Calculated properties

At the HSE06 hybrid DFT level, the N_O–N_O center in monoclinic ZrO2 (remark: another spin is within 0.1 eV) shows a spin magnetic moment in the +2 charge state of 2 Bohr magnetons.
At the HSE06 hybrid DFT level, the La_Hf–Al_Hf center in ordered Hf0.5Zr0.5O2 [Pc] (ordered alloy phase) (remark: the host may rearrange around Al_Hf–La_Hf(0)) shows a spin magnetic moment in the 0 charge state of 0 Bohr magnetons.
At the HSE06 hybrid DFT level, As on N's site next to Be on Ga's site in wurtzite GaN [P63mc] (remark: As_N–Be_Ga(+4) can rearrange into a lower defect; As_N–Be_Ga(+4) has rearranged away from the named sites; As_N–Be_Ga(+4) may not be converged; As_N–Be_Ga can rearrange into a lower defect) shows a spin magnetic moment in the +4 charge state of 1 Bohr magnetons.
According to HSE06 hybrid DFT, Mg on Hf's site next to interstitial Li in monoclinic HfO2 [P21/c] (remark: the host may rearrange around Mg_Hf–Li_i(+1)) has a spin magnetic moment in the +1 charge state of 0 Bohr magnetons.